crystal & case & theory & remark & highest energy along the proposed pathway minus the clean-surface value, both relative to the gas phase [eV] \\
\hline
the reaction SiH4* → SiH3* + H* on Mo(110) precovered with 1.7 (CH3)3CN per nm² & 1.75 nm² cell & rev-vdW-DF2 & this method missed its lab check on clean surfaces' barriers; no saddle was found on the path; the clean surface's value is doubtful; the clean surface's cell may differ in width & -0.13 \\
decomposition of adsorbed AlI$_{3}$ to adsorbed AlI$_{2}$ and adsorbed I on aluminum-terminated θ-CuAl$_{2}$(001) with 21.9 preadsorbed copper atoms per square nanometer & 1.46 nm² cell & optB88-vdW//rev-vdW-DF2 & the same calculation in rev-vdW-DF2 missed its lab check on clean surfaces' barriers; the layer has a lower arrangement that the search missed; the surface itself rearranges; the layer rearranges into a lower form than its reference; the layer is metastable; no saddle was found on the path; a reactant or product has no intact minimum; the clean surface's value is doubtful; further bonds break past the saddle & -0.09 \\
elementary step IrF$_{6}$* → IrF$_{5}$* + F* on Al-covered Ir(111) with 11.6 preadsorbed Al atoms per nm² & 1.03 nm² cell & rev-vdW-DF2 & this method missed its lab check on clean surfaces' barriers; the surface itself rearranges; the search may have missed a lower arrangement of the layer; no saddle was found on the path; it binds differently on the clean surface; further bonds break past the saddle & -4.70 \\
reaction O2* → 2 O* on Al-terminated RuAl(100) precovered with 16.7 O per nm² & 1.07 nm² cell & RPBE//rev-vdW-DF2 & the layer has a lower arrangement that the search missed; the barrier may be too high, as the path starts above the reactants' lowest state; the surface itself rearranges; counts from the reactant's rearranged layer; the top may be too high, as its layer is in a higher form than the reactant's; no saddle was found on the path; the clean surface's value is doubtful & 1.67 \\
the reaction RhCp(CO)2* + H* → Rh(CO)2* + CpH* on Rh(111) precovered with 12.7 H per nm² & 1.57 nm² cell & r2SCAN+rVV10//rev-vdW-DF2 & the same calculation in rev-vdW-DF2 missed its lab check on clean surfaces' barriers; the barrier may be too high, as the path starts above the reactants' lowest state; the clean surface's value is doubtful; no saddle was found on the path; the slab's lower magnetic state isn't used; the clean surface's cell may differ in width & 2.96 \\
elementary step RuO$_{2}$* → RuO* + O* on Si-covered Ru(0001) with 15.7 preadsorbed Si atoms per nm² & 1.02 nm² cell & rev-vdW-DF2 & this method missed its lab check on clean surfaces' barriers; the layer is metastable; the clean surface was searched harder than the layer; no saddle was found on the path & -1.43 \\
the reaction MoO2* → MoO* + O* on Si-terminated tetragonal MoSi2(112) precovered with 16.9 Si per nm² & 1.24 nm² cell & RPBE//rev-vdW-DF2 & the layer has a lower arrangement that the search missed; the barrier may be far too high, as the path may not begin at the reactant's lowest pose; the surface itself rearranges; counts from the reactant's rearranged layer; the clean surface was searched harder than the layer; no saddle was found on the path & 0.20 \\